* TbNiC2 (terbium nickel carbide) [Amm2]: r2SCAN meta-GGA free-carrier plasma frequency 3.22 eV, rms Fermi velocity ⟨v_F²⟩^(1/2) 4.14 ×10⁵ m/s, product of electrical resistivity ρ and carrier mean free path λ 20.7 ×10⁻¹⁶ Ω m², smallest intraband plasma frequency 2.00 eV, max. plasma freq. 4.55 eV, electrical resistivity times electron mean free path (ρ·λ) for transport along the best axis 10.3 ×10⁻¹⁶ Ω m²
* VCuSb (vanadium copper antimonide) [I4/mmm]: r2SCAN meta-GGA ε″ (interband, 0.5 eV) 32, ε″ (interband, 0.75 eV) 28, ε″ (interband, 1 eV) 23, ε″ (interband, 1.25 eV) 18, ε″ (interband, 1.5 eV) 18, ε″ (interband, 2 eV) 16